First-principles data

With HSE, we obtain for CsK₅S₆ in Amm2 (remark: doubtful: it includes the strain energy of another functional's geometry) an energy of mixing from KS and CsS in the P-62m structure of 6.659 meV/atom. Calculations on Ga8Al3 in C2/m with r²SCAN yield an energy of formation of 0.12 eV per atom.